According to r2SCAN, the Σ11 (332)[1-10] symmetric tilt grain boundary in rock-salt TaC (remark: a lower structure may exist) has a smallest distance between two C atoms of 1.42 Å, a min. C-Ta interatomic distance, d_min of 2.10 Å and a smallest distance between two Ta atoms of 2.72 Å.

According to rev-vdW-DF2, monoclinic Nb6C5 [C2/m] has a d_min(C-C) of 3.121 Å, a closest C-Nb contact of 2.119 Å and a d_min(Nb-Nb) of 3.072 Å.

According to r2SCAN, the Σ5 (210)[001] symmetric tilt grain boundary in rock-salt TiC has a smallest distance between two C atoms of 1.46 Å, a min. C-Ti interatomic distance, d_min of 1.99 Å and a smallest distance between two Ti atoms of 2.50 Å.

At the r2SCAN level, the Σ13 (431)[-111] symmetric tilt grain boundary in diamond-cubic C shows a smallest C-C interatomic spacing of 1.46 Å.

At the r2SCAN level, the (42-61) twin boundary in WC-type WC (remark: a lower structure may exist) shows a smallest distance between two C atoms of 2.63 Å, a min. C-W interatomic distance, d_min of 1.99 Å and a smallest distance between two W atoms of 2.62 Å.

At the ωB97X-D3(BJ) level, gaseous CH2tBu⁺ (singlet, rearranged, cation of: neopentyl radical) shows a shortest C-C distance of 1.463 Å and a C-H distance (min.) of 1.099 Å.